Simulation summary

With r2SCAN + spin-orbit coupling + Boltzmann transport with a constant mean free path, we obtain for InNbS2 (space group P-6m2, No. 187) (structure optimized with r2SCAN) (remark: the same calculation in r2SCAN missed its lab check) a Hall carrier concentration n_H at 295 K (from the magnitude of the mean R_H) of 3.69 ×10²² cm⁻³ and a μ_H(295 K) per nm of mean free path of 0.655 cm² V⁻¹ s⁻¹.